Calculated properties

Within MACE-MPA-0 (machine-learned potential), PdCo5 in P-3m1, No. 164 is found to have an incompressibility of 188 GPa.